Calculated properties

ordered Cd0.5Zn0.5S (Pmn2_1), (110) facet, d_slab = 13.7 Å; PBEsol; calculated band gap E_g 1.70 eV
Hf2 N7 Nb3 Zr2 (C2/m); optB88-vdW; calculated band gap E_g 0.00 eV
Rh4 Sb1 Zn3 (I4/mmm), (100) facet, d_slab = 8.6 Å; r²SCAN+D3(BJ); average DOS within approximately ±0.2 eV of the Fermi level 0.451 states/eV per atom
Sc3In2Ga2N7 (R3m); r2SCAN; lattice parameter along the a axis 3.180 angstrom; c lattice constant 53.51 angstrom
InS, Sn substituting for In in a sheet, 1 in 18; PBEsol+D3(BJ); vacuum work function 4.43 eV
Ca2Ge3O8 (C2/m); r²SCAN+D3(BJ)-ATM; formation energy -2.41 eV per atom
Bi1 Mg2 O4 (I4_1/amd), neutral antisite Bi on the Mg sublattice, 28-atom supercell; PBEsol; average DOS within approximately ±0.4 eV of the Fermi level 0.215 states/eV per atom
Ba1 Cu2 Mg1 Si2 (P-3m1), substitutional Zn on the Cu site, 25% Zn-doped; mTASK; average DOS within approximately ±0.4 eV of the Fermi level 0.316 states/eV per atom
WIr2Rh (Amm2); HSE12s; average DOS within approximately ±0.4 eV of the Fermi level 0.503 states/eV per atom
B3 Ca4 Li1 N6 (Im-3m), neutral B vacancy, 28-atom supercell; PBEsol; net spin magnetization integrated over the cell 1 μB; largest local spin magnetic moment μ_spin 0.282 μB
Ga1 Rh3 (I4/mmm); PBEsol; formation energy -0.34 eV per atom
BaTaO3 (Pm-3m); r2SCAN; average DOS within approximately ±0.4 eV of the Fermi level 0.234 states/eV per atom